First-principles data

C30H12S4 (P-1, no. 2)
functional: r²SCAN+D3(BJ)
remark: without LO-TO splitting
ω_max(Γ): 3262 cm^-1

Mg3HgS4 (P-43m)
functional: SCAN
V/N: 23.3 Å^3/atom